Computed values

Compound; Symmetry; Theory; Volume [Å³ per atom]
Sn₄TaS₅Se₅; Cm, monoclinic; rVV10; 25.2